{"formula": "o-HfO2", "sg": "Pca21", "case": "vacancy–nitrogen complex (Va_O–N_O), charge 0, spin 1/2, on the O site with 3 Hf at a mean 2.10 Å and the O site with 4 Hf at a mean 2.18 Å, about C1 symmetry, nucleus: Hf with 5 O at 2.08 to 2.19 Å and 1 N at 2.12 Å, 3.92 Å from the atom with the most spin", "xc": "PBEsol on HSE06 geometries", "remark": "the electron may be partly the host's own", "net spin on the atom (in its Voronoi cell) [electrons]": 0.159}
{"formula": "c-Si", "case": "oxygen–carbon complex (O_i–C_i), charge +1, spin 1/2, about Cs symmetry, nucleus: Si with 4 Si at 2.32 to 2.36 Å, 3.38 Å from the atom with the most spin, mean of 2 alike", "xc": "HSE06 hybrid DFT", "remark": "sensitive to the k-mesh", "net spin on the atom (in its Voronoi cell) [electrons]": 0.041, "net s spin on the atom (in its PAW sphere) [electrons]": 0.005, "net p spin on the atom (in its PAW sphere) [electrons]": 0.017, "net d spin on the atom (in its PAW sphere) [electrons]": 0.001}
{"formula": "4H-SiC", "case": "oxygen–chlorine complex (O_i–Cl_C), 4H polytype, charge 0, spin 1/2, on the quasi-cubic site of C, about Cs symmetry, nucleus: Si with 3 C at 1.85 Å, 1 Cl at 2.21 Å and 2 Si at 2.59 Å, with the most spin", "xc": "DD-PBE0 on HSE06 geometries", "net spin on the atom (in its Voronoi cell) [electrons]": 0.322}